## LaScTe3 (space group Pnma)
r2SCAN+rVV10 results
calculated bandgap energy: 0.94 eV

## Fe(SO4)2 (space group R3)
HSE06 results
calculated bandgap energy: 0.77 eV

## SrAl2Cl8 (space group P2/c)
HSE06 results
calculated bandgap energy: 6.75 eV

## NbIBr3 (space group Immm)
HSE06 results
calculated bandgap energy: 1.71 eV

## FrAmI3 (space group Cmcm)
HSE06 results
calculated bandgap energy: 2.10 eV

## monoclinic SiP2O7 (space group P21/c)
HSE06 results
calculated bandgap energy: 8.24 eV

## BiZn2ScO6 (space group R3)
HSE06 results
calculated bandgap energy: 2.92 eV

## C10H13NO4 (space group P-1)
HSE06 results
calculated bandgap energy: 3.65 eV